{"compound": "Sb4GaVO10", "space_group": "Cm, no. 8", "method": "PBE", "minimum distance from V to its nearest neighbors [angstrom]": 1.718, "d_max from V to its first coordination shell [angstrom]": 1.731}
{"compound": "α-TeVO4", "method": "PBE", "minimum distance from V to its nearest neighbors [angstrom]": 1.720, "d_max from V to its first coordination shell [angstrom]": 2.086}
{"compound": "NbVWS8", "space_group": "Cm", "method": "r2SCAN+D3(BJ)", "minimum distance from V to its nearest neighbors [angstrom]": 2.002, "d_max from V to its first coordination shell [angstrom]": 2.406}
{"compound": "V3TiO8", "space_group": "Cm, no. 8", "method": "r²SCAN", "minimum distance from V to its nearest neighbors [angstrom]": 1.675, "d_max from V to its first coordination shell [angstrom]": 2.081}
{"compound": "VCrTe4", "space_group": "P2/m, no. 10", "method": "rev-vdW-DF2", "minimum distance from V to its nearest neighbors [angstrom]": 2.698, "d_max from V to its first coordination shell [angstrom]": 2.707}
{"compound": "V2NbTaO10", "space_group": "Pm, no. 6", "method": "r²SCAN", "remark": "doubtful: two programs disagree under PBEsol", "minimum distance from V to its nearest neighbors [angstrom]": 1.585}
{"compound": "TaVSe5", "space_group": "Pm", "method": "PBE", "minimum distance from V to its nearest neighbors [angstrom]": 2.357, "d_max from V to its first coordination shell [angstrom]": 2.596}
{"compound": "PtVHf2Si4", "space_group": "Pm, no. 6", "method": "r²SCAN", "minimum distance from V to its nearest neighbors [angstrom]": 2.510, "d_max from V to its first coordination shell [angstrom]": 3.136}